crystal & space group & system & theory & specific surface energy [J m⁻²] \\
\hline
TiW$_{5}$ (131) surface & Cmmm & - & DFT-r2SCAN & 3.26 \\
Au2TeSe2 & C2/m & (111) surface & r2SCAN+rVV10 & 0.38 \\